First-principles data

BEEF-vdW gives SrCaSb in I4/mmm, No. 139 a lowest Γ-point phonon frequency excluding acoustic modes (imaginary reported as negative) of 62.18 cm^-1.
PET-MAD-S 1.6 (machine-learned potential) gives Cr2Co in Fd-3m, No. 227 ((111) in-plane biaxial strain of -1%) a lowest Γ-point phonon frequency excluding acoustic modes (imaginary reported as negative) of 138.0 cm^-1.
MACE-MPA-0 (machine-learned potential) predicts that beta-ZrSi in Cmcm (+1% biaxial strain in the (010) plane) has a lowest Γ-point phonon frequency excluding acoustic modes (imaginary reported as negative) of 123.9 cm^-1.
DFT-PBEsol predicts that GaAl2N3 in Immm, No. 71 has a lowest Γ-point phonon frequency excluding acoustic modes (imaginary reported as negative) of 192.2 cm^-1.